r2SCAN+rVV10 run on hydroxylated α-cristobalite SiO2(101) (single silanols, 4.9 OH/nm²), reaction O-Ge(OEt)3* + Se(SiMe3)2 → O-Ge(OEt)2(Se(SiMe3))* + SiMe3(OEt) (ligand swap with a co-reactant; following O-H* + Ge(OEt)4 → O-Ge(OEt)3* + EtOH; the grafted Ge is bonded to one O of the surface), lateral cell size 1.63 nm² (remark: charges from the smooth valence density) finished: transition-state Bader charge of the reacting germanium atom = 2.23 e, transition-state Bader charge of the reacting oxygen atom = -1.30 e, transition-state Bader charge of the reacting selenium atom = -0.94 e, transition-state Bader charge of the reacting silicon atom = 2.72 e